crystal, space group, system, theory, remark, density of states within about 0.2 eV of the Fermi level [states/eV per atom]
LaCuAl3, -, "(100) slab, t ≈ 8 Å, outermost Cu atoms replaced with Co", optB86b-vdW, -, 0.704
NiTe, -, "(11-20) slab, t ≈ 8 Å, outermost Te atoms replaced with S", PBEsol, -, 0.683
orthorhombic TiSiGe, Fdd2, "(100) facet, film thickness 3.7 Å", PBEsol, -, 0.652
orthorhombic Ti2ZnSi, Pmmm, "(110) facet, film thickness 6.7 Å", PBE, -, 1.174
tetragonal Ni2TlS2, I4/mmm, "(101) facet, film thickness 7.1 Å", LDA, -, 0.964
beta-ZrSi, Cmcm, "(110) surface, 3.5 Å film", PBEsol, -, 0.974
1T-NiTe2, P-3m1, "(10-10) surface, 6.6 Å film", PBE, -, 0.384
orthorhombic RuVO4, Cmmm, -, optB88-vdW, -, 0.565
trigonal Ag2CuIn, P3m1, "(11-20) facet, film thickness 6.0 Å", PBEsol, doubtful, 0.404
eta2-AlCu, -, "(100) facet, film thickness 8.9 Å", PBE, -, 0.360
trigonal Ni2Ga3, P-3m1, -, r2SCAN, -, 0.265
hexagonal NbSe2, P63/mmc, "free-standing 2D crystal, 2-layer-thick film", rVV10, -, 0.879